[PW6B95-D3(BJ)//ωB97X-D3(BJ)] product adduct in the gas-phase ligand-exchange reaction of RuH₂Cl₂ with AlH₃ to give RuH₃Cl and AlH₂Cl, triplet state (remark: not checked against measurements): ΔH_298 with respect to the isolated reactants = -179.9 kJ mol⁻¹